First-principles data

Compound & Space group & Case & Theory & Average DOS within approximately ±0.4 eV of the Fermi level [states/eV per atom] \\
\hline
Nb3 S4 & P63/m, #176 & lanthanum atom occupying a niobium lattice site (LaNb), 8.33% La & TM & 0.383 \\